Compound; Symmetry; Theory; Result
NaGaN4H8; P21/c, no. 14; r²SCAN+rVV10; "11 component of the elastic stiffness tensor in Voigt notation 27.8 GPa; 12 component of the elastic stiffness tensor in Voigt notation 4.0 GPa; 13 component of the elastic stiffness tensor in Voigt notation 11.3 GPa; 22 component of the elastic stiffness tensor in Voigt notation 21.7 GPa; 23 component of the elastic stiffness tensor in Voigt notation 4.2 GPa; 33 component of the elastic stiffness tensor in Voigt notation 28.3 GPa"
W2N; P63/mmc, no. 194; r2SCAN meta-GGA; "average Bader volume per W atom 13.7 Å³; average Bader volume per N atom 8.9 Å³"
Pt3Mg4Sr2; P-62m, no. 189; r2SCAN meta-GGA; theoretical Eg (with SOC) 0.00 eV
NbSeSBr2; P-1, no. 2; r²SCAN+rVV10; "hole density-of-states effective mass 4.0 m_e; VB effective density of states at 300 K 2e+20 cm^-3; energy spacing of the two uppermost valence bands 0.79 eV"
Ga2AgMg2; C2/m, no. 12; r2SCAN meta-GGA; "Ag-4d N(EF) per eV per Ag atom 0.050; Ga-4s N(EF) per eV per Ga atom 0.058; Ga-4p N(EF) per eV per Ga atom 0.48"
FeHfSb; F-43m, no. 216; r2SCAN meta-GGA; "magnitude of the Hf spin magnetic moment with spin-orbit coupling 0.27 μ_B; magnitude of the Fe spin magnetic moment with spin-orbit coupling 1.52 μ_B; spin contribution to the total magnetic moment with SOC 1.00 μB per formula unit"
Cu5Mg; C2/m, no. 12; r2SCAN meta-GGA; "plasma energy ħω_p 7.93 eV; r.m.s. Fermi speed 10.2 ×10⁵ m/s; electrical resistivity times electron MFP 8.23 ×10⁻¹⁶ Ω m²; ħω_p,min 7.43 eV; maximum plasma energy ħω_p 8.41 eV; product of bulk resistivity and mean free path (ρ0λ) along the optimal axis 7.43 ×10⁻¹⁶ Ω m²"
In5Cu2Mg4; P2/m, no. 10; r2SCAN meta-GGA; "electric field gradient (EFG) Vzz at copper nuclei -2.77 ×10²¹ V/m²; EFG asymmetry (Cu) 0.97; abs(CQ) for Cu 14.7 MHz; highest NQR transition frequency for Cu 8.43 MHz"
CuRh5Zr6; Immm, no. 71; r2SCAN meta-GGA; "Re(ε) at 633 nm -6.2; imaginary permittivity ε″ at 633 nm 10"
CuPt12Pd3; P4/mmm, no. 123; r2SCAN meta-GGA; volume per atom 15 Å3/atom
SnCaB2S6; R-3, no. 148; r2SCAN meta-GGA; "shear modulus 26.5 GPa; E-modulus 68.7 GPa; negative ratio of transverse to axial strain 0.29; density 2.93 g/cm³; K 53.0 GPa; elastic anisotropy (universal index) 0.85"
In2Ni4Mg3; P-3m1, no. 164; r2SCAN meta-GGA; ρλ product along the least favorable axis 12.4 ×10⁻¹⁶ Ω m²